Al/Co-terminated CoAl(110) with adsorbed Al(C2H5)F2 was studied in rev-vdW-DF2, where its shortest bond from adsorbate Al to surface Co equals 2.38 Å, its shortest bond from adsorbate Al to surface Al equals 2.83 Å, its shortest bond from adsorbate F to surface Al equals 1.92 Å, its Al-C bond length within the adsorbate equals 1.96 Å, its C-C bond length within the adsorbate equals 1.53 Å and its longest Al-F bond length within the adsorbate equals 1.84 Å.